First-principles data

HSE06-D3//r2SCAN+rVV10 run on N2O on the clean bixbyite Y2O3(111) surface, 0.52 intact molecules per nm² finished: adsorption energy E_ads (negative = exothermic) = -0.53 eV
optB88-vdW//rev-vdW-DF2 run on Ni(tmeda)Cl2 adsorbed on Ni/Si-terminated NiSi(111) precovered with 2.6 N(CH3)2 per nm², 1.54 nm² cell, tmeda: tetramethylethylenediamine (remark: the same calculation in rev-vdW-DF2 missed its lab check on clean surfaces; an adsorbed state may be short-lived) finished: E_ads (negative if bound) = -1.11 eV
RPBE-D3//r2SCAN+rVV10 run on 2,2,6,6-tetramethyl-3,5-heptanedione (enol) adsorbed on hydroxylated anatase TiO2(001), with 4.7 terminal OH per nm², 0.39 intact molecules per nm² (remark: not checked against measurements; the real surface's reconstruction is left out) finished: adsorption energy E_ads (negative = exothermic) = -1.04 eV
r2SCAN+rVV10//rev-vdW-DF2 run on cyclic surface species [CH2CH2CH2CH2CH2] on the Al termination of Ni2Al3(10-11) (remark: the same calculation in rev-vdW-DF2 missed its lab check) finished: E_ads (negative if bound) = -0.41 eV, energy of formation from CH4(g) and H2(g) = 3.52 eV
rev-vdW-DF2 run on SiMe3(NMe2) adsorbed on bare TiC(100), coverage 0.82 per nm², intact (remark: the same calculation in r2SCAN+rVV10 missed its lab check) finished: adsorption energy E_ads (negative = exothermic) = -0.95 eV
HSE06-D3//r2SCAN+rVV10 run on HNMe2 adsorbed on GaAs(100)-(2×2), ending in As dimers with one H each, 0.78 intact molecules per nm² (remark: not checked against measurements) finished: adsorption energy E_ads (negative = exothermic) = -0.58 eV
RPBE//rev-vdW-DF2 run on N2O adsorbed on Ru(0001) precovered with 1.9 chd per nm², 1.59 nm² cell, chd: 1,3-cyclohexadiene (remark: the same calculation in rev-vdW-DF2 missed its lab check on clean surfaces) finished: E_ads (negative if bound) = -0.38 eV
rev-vdW-DF2//r2SCAN+rVV10 run on O2 adsorbed on β-Si3N4(0001) with 6.0 Si-H and 6.0 NH per nm², coverage 0.67 per nm², intact (remark: not checked against measurements; at best metastable, as a reacted form is lower in r2SCAN+rVV10; a bond of the surface opens) finished: adsorption energy E_ads (negative = exothermic) = -1.84 eV